ScHf5 [P-62m], (10-10) surface, 14.3 Å film by DFT (PBE) -> WF 2.7 eV